At the SevenNet-l3i5 (machine-learned potential) level, tetragonal CoPd3Ni4 in P4/mmm, No. 123 shows a lowest Γ-point phonon frequency excluding acoustic modes (imaginary reported as negative) of 67.26 1/cm.

At the PET-OMat-S (machine-learned potential) level, WRu2Zn in P4/mmm shows a lowest Γ-point phonon frequency excluding acoustic modes (imaginary reported as negative) of 90.60 1/cm.

According to SevenNet-l3i5 (machine-learned potential), Ba3In4O9 in R32 has a lowest Γ-point phonon frequency excluding acoustic modes (imaginary reported as negative) of 18.83 1/cm.

According to PBEsol, Mg2ZrRu4Ge in P4/mmm has a lowest Γ-point phonon frequency excluding acoustic modes (imaginary reported as negative) of 97.11 1/cm.